Computed values

1. V2Al5Ge5 [Cmcm], (021) slab, terminated by half a layer of Ge, with Al beneath: DFT-r2SCAN work function 4.62 eV
2. TbPdGa2 [Cmcm], (110) surface, ending in Tb over Pd: DFT-r2SCAN outer atoms move out from slab middle (Tb) -0.24 Å
3. HP2-SiS2 [P21/c], Si on S's site, site 4e at 0.41 0.14 0.58: r2SCAN with HSE06 band edges unpaired electrons (charge +2) 0.00, unpaired electrons (charge +1) 1, unpaired electrons (charge 0) 0.00, unpaired electrons (charge -1) 1
4. Ba2CaIn2P4 [C2/m], (010) surface, ending in Ba2CaIn2P4 over Ba2CaIn2P4: r2SCAN+rVV10 surface energy 0.96 J/m²
5. Sr2SmSbO6 [P21/c], strontium antisite on the samarium site (Sr_Sm), in the growth environment that most promotes this defect: r2SCAN with HSE06 band edges formation energy with Fermi level at valence band top (charge +1) 1.18 eV, formation energy with Fermi level at valence band top (charge 0) 1.23 eV, formation energy with Fermi level at valence band top (charge -1) 2.37 eV
6. CuGaTeS [Cc], (110) surface, ending in Cu over Te, from the bulk band edges: DFT-r2SCAN electron affinity 4.04 eV
7. La3MnAlS7 [P63], (10-10) slab, S-terminated, with S and La beneath: DFT-r2SCAN outer atoms move out from slab middle (S) -0.13 Å
8. luzonite Ga3AlAs4, substitutional silicon impurity at the gallium site (Si_Ga): DFT-HSE06 transition level above valence band (+1/0) 1.66 eV, transition level below conduction band (+1/0) 0.00 eV
9. L12 Cu3Zn, (111) slab, Cu3Zn-terminated, with Cu3Zn beneath: DFT-r2SCAN surface energy 1.42 J/m²
10. Sc4TiN5 [I4/mmm], (101) slab, terminated by half a layer of Sc, with N, Sc, N, Sc, N and Ti beneath: DFT-r2SCAN work function 2.74 eV
11. Sc7Si2Te2 [Imm2], (010) slab, Sc-terminated, with Sc and Sc beneath: DFT-r2SCAN work function 3.41 eV
12. InAlSb2 [I-42d], Sb on In's site, in the growth that favours it most: r2SCAN+rVV10 with HSE06 band edges (remark: further charges may be stable) formation energy with Fermi level at valence band top (charge +2) 0.49 eV, formation energy with Fermi level at valence band top (charge +1) 0.74 eV, formation energy with Fermi level at valence band top (charge 0) 1.40 eV